Simulation summary

triclinic GaPOSeS2 [No. 1] / r2SCAN / ε_s: 7.4
tetragonal ScRh2Ge2 [No. 139] / r2SCAN+SOC / mean density of states in a window of roughly ±0.4 eV centred on E_F: 0.465 states/eV per atom
hexagonal AuAl [No. 187] / rev-vdW-DF2 / lowest optical-branch frequency at the BZ center (negative for an imaginary mode): 182.1 cm⁻¹
orthorhombic B2NP [No. 31] / LDA (VWN) (remark: doubtful: the gap is so narrow that the bands may be inverted) / reciprocal of the direction-averaged inverse hole effective mass: 0.379 mₑ
orthorhombic CaNiC2 [No. 38] / MACE-MPA-0 (machine-learned potential) / lowest optical-branch frequency at the BZ center (negative for an imaginary mode): 175.9 cm⁻¹
trigonal Cd2Mg2SSe3 [No. 156] / PBEsol / cell volume per atom: 26.2 A^3/atom
SnGeO4 [I-4m2], -0.8% biaxial strain in the (001) plane / PBEsol / cell volume per atom: 12.1 A^3/atom
orthorhombic Bi2GeO5 [No. 36], +1.5% biaxial strain in the (100) plane, other dimensions held / PBEsol / calculated band gap: 2.25 eV; vs experimental value: Bi2GeO5 (orthorhombic, Cmc21): optical gap = 3.35 eV (powder, nanostructure, from absorption edge near 370 nm, nanosheet microflowers, UV-vis diffuse reflectance)
MgZn3TeSe3 [Pm] / r2SCAN (remark: without LO-TO splitting) / ω_max(Γ): 304 cm⁻¹
Zr2ZnN [P63/mmc] / r2SCAN / E_form: -1.07 eV atom⁻¹
orthorhombic CaCd3O4 [No. 47] / RPA@r2SCAN / E_form: -1.78 eV atom⁻¹
1T-TiSe2 [P-3m1], -1.2% uniaxial strain along [1-100] / HSE12s / mean density of states in a window of roughly ±0.2 eV centred on E_F: 0.096 states/eV per atom